First-principles data

Q: What does Boltzmann equation in r2SCAN+U give for Cu11Nb6O26 (P-1, #2)?
A: The coherence fraction κC/κL at 300 K (r2SCAN+U, BTE) is 19.31 % and the r2SCAN+U BTE mode-averaged phonon linewidth normalized by frequency at 300 K is 2.87 %.

Task: estimate the r2SCAN meta-GGA result for Zr5BSb3 (P63/mcm, #193).
Answer: ratio of the two largest principal plasma energies (smaller/larger) 0.81, planar-surface αs 45 %, light transmittance τv of a layer of thickness 200 nm under daylight illumination 0.00 %, localized surface plasmon resonance quality factor −ε1/ε2 at 555 nm 0.00, optical reflectance for 555 nm light 51 % and 555 nm reflectivity contrast between light polarizations 8 points